DFT results

Crystal; System; Functional; Remark; Smallest bond length d(O–O) [Å]; d_max(O–O) [Å]; Height along the surface normal, measured from the adsorbate-free slab's topmost heavy atom [Å]
(101)-oriented α-cristobalite SiO2 with a single-silanol surface concentration of 4.9 × 10¹⁴ cm⁻²; "O atom (in H2IO3Si; bonded to 2 O) of the adsorbed product of the step O-SiH2I* + O3 → O-SiHI(OOOH)* (earlier: SiH2I2 binds at O-H and loses I as HI), coverage 0.61 per nm²"; r2SCAN+rVV10; the product may have lower forms; 1.41; 1.46; 2.3